Calculated properties

formula & symmetry & theory & remark & total energy with respect to the Pbcn structure [meV atom⁻¹] \\
\hline
CSe2 & P-3m1 & GAM & doubtful: it includes the strain energy of another functional's geometry & 1139 \\